First-principles data

formula & system & functional & remark & average length of the stretching bonds [angstrom] \\
\hline
OH-terminated amorphous SiO$_2$ (4.1 OH nm⁻²) & band of the O-H stretch of OH bonded to Si (2 modes per cell) at the reacting site before the step O-H* + SiHCl3 → O-SiHCl2* + HCl, 1.5 nm² surface cell & rev-vdW-DF2 & one small patch, and a learned potential made the glass & 0.970 \\
otherwise H-saturated Si(110) surface & band of the symmetric Si-Cl stretch of Cl bonded to Si (mixed with the Si-Si stretch of SiH bonded to two Cl and Si; one mode per cell) at the reacting site after the step SiHCl3(g) → SiHCl2* + Cl* (at two bonded surface atoms (bare Si and bare Si)), 1.3 nm² surface cell & rev-vdW-DF2 & the product may have lower forms & 2.073 \\